Calculated properties

At the transition-state theory on HSE06-D3(BJ)//r2SCAN+rVV10 level, MoCl5 adsorbed on a full inhibitor layer of acetylacetone (enol) (bound by Hacac + OH* → C5H7O2* + H2O; 3.3 per nm²) on amorphous HfO2 with 6.7 OH/nm² (A = 1.19 nm² per cell) (remark: not checked against measurements; an electron may have moved between the precursor and the surface; its electronic state is in doubt; one patch of a glass that a learned potential made; the adsorbed precursor is ionized, so this holds only at about one per cell; with estimated vibrations) shows a Arrhenius activation energy of molecular desorption (400 °C) of 0.73 eV, a log10 of the rate constant of molecular desorption in s⁻¹ (250 °C) of 9.3, a log10 of the rate constant of molecular desorption in s⁻¹ (400 °C) of 10.9 and a log10 of the rate constant of molecular desorption in s⁻¹ (550 °C) of 11.9. At the transition-state theory on rev-vdW-DF2//r2SCAN+rVV10 level, bis(ethylcyclopentadienyl)ruthenium adsorbed on a full inhibitor layer of acetone (bound by acetone → C3H5O* + ½ H2; 4.4 per nm²), less one molecule per cell, on Ru (0001), bare (A = 1.57 nm² per cell) (remark: not checked against measurements; with estimated vibrations) shows a Arrhenius activation energy of molecular desorption (250 °C) of 0.88 eV, a log10 of the rate constant of molecular desorption in s⁻¹ (150 °C) of 7.7, a log10 of the rate constant of molecular desorption in s⁻¹ (250 °C) of 9.8 and a log10 of the rate constant of molecular desorption in s⁻¹ (350 °C) of 11.1. According to transition-state theory on optB88-vdW//r2SCAN+rVV10, (cyclopentadienyl)tris(dimethylamido)hafnium adsorbed on clean NiAl(110) surface (A = 0.92 nm² per cell) (remark: not checked against measurements; crowded by its periodic images) has a Arrhenius activation energy of molecular desorption (250 °C) of 1.29 eV, a log10 of the rate constant of molecular desorption in s⁻¹ (150 °C) of 7.9, a log10 of the rate constant of molecular desorption in s⁻¹ (250 °C) of 10.8 and a log10 of the rate constant of molecular desorption in s⁻¹ (350 °C) of 12.8. At the transition-state theory on rev-vdW-DF2//r2SCAN+rVV10 level, H2O adsorbed on a full inhibitor layer of bis(dimethylamino)dimethylsilane (bound by SiMe2(NMe2)2 → SiC6H17N2* + ½ H2; 1.2 per nm²) on Pt (111), bare (A = 1.67 nm² per cell) (remark: r2SCAN+rVV10 missed its lab check on layers' densities and losses) shows a Arrhenius activation energy of molecular desorption (250 °C) of 0.37 eV, a log10 of the rate constant of molecular desorption in s⁻¹ (150 °C) of 9.7, a log10 of the rate constant of molecular desorption in s⁻¹ (250 °C) of 10.6, a log10 of the rate constant of molecular desorption in s⁻¹ (350 °C) of 11.1 and a log10 of the rate constant of molecular desorption in s⁻¹ (450 °C) of 11.5. At the transition-state theory on r2SCAN+rVV10 level, methoxo(methyl)bis(methylcyclopentadienyl)hafnium adsorbed on 2×1 reconstruction of Si(100) with one NH2 and one H coadsorbed on each dimer and NH2 at the same end of every dimer in a row (A = 1.18 nm² per cell) (remark: not checked against measurements; crowded by its periodic images) shows a Arrhenius activation energy of molecular desorption (250 °C) of 0.72 eV, a log10 of the prefactor of molecular desorption in s⁻¹ (250 °C) of 19.5, a log10 of the rate constant of molecular desorption in s⁻¹ (150 °C) of 10.9 and a log10 of the rate constant of molecular desorption in s⁻¹ (250 °C) of 12.6. According to transition-state theory on r2SCAN+rVV10, hydridodimethylaluminium adsorbed on a full inhibitor layer of butanethiol (bound by BuSH → C4H9S* + ½ H2; 5.6 per nm²), less one molecule per cell, on bare TiN(100) (1.78 nm² cell) (remark: not checked against measurements; the reference layer relaxed to a lower form; with estimated vibrations) has a Arrhenius activation energy of molecular desorption (250 °C) of 1.18 eV, a log10 of the prefactor of molecular desorption in s⁻¹ (250 °C) of 19.9, a log10 of the rate constant of molecular desorption in s⁻¹ (150 °C) of 5.8, a log10 of the rate constant of molecular desorption in s⁻¹ (250 °C) of 8.5 and a log10 of the rate constant of molecular desorption in s⁻¹ (350 °C) of 10.3. According to transition-state theory on r2SCAN+rVV10, dicarbonyl(cyclopentadienyl)cobalt adsorbed on a full inhibitor layer of acetic acid (bound by AcOH → C2H3O2* + ½ H2; 6.7 per nm²), less one molecule per cell, on bare Cu(111) (1.48 nm² cell) (remark: not checked against measurements; with estimated vibrations) has a Arrhenius activation energy of molecular desorption (250 °C) of 0.58 eV, a log10 of the prefactor of molecular desorption in s⁻¹ (250 °C) of 17.2, a log10 of the rate constant of molecular desorption in s⁻¹ (150 °C) of 10.2, a log10 of the rate constant of molecular desorption in s⁻¹ (250 °C) of 11.6 and a log10 of the rate constant of molecular desorption in s⁻¹ (350 °C) of 12.5. At the transition-state theory on rev-vdW-DF2//r2SCAN+rVV10 level, tetrakis(dimethylamido)hafnium adsorbed on Ta (110), bare (A = 1.23 nm² per cell) (remark: this method missed its lab check on desorption) shows a Arrhenius activation energy of molecular desorption (250 °C) of 2.82 eV, a log10 of the rate constant of molecular desorption in s⁻¹ (150 °C) of -11.1, a log10 of the rate constant of molecular desorption in s⁻¹ (250 °C) of -4.7, a log10 of the rate constant of molecular desorption in s⁻¹ (350 °C) of -0.3 and a log10 of the rate constant of molecular desorption in s⁻¹ (450 °C) of 2.8.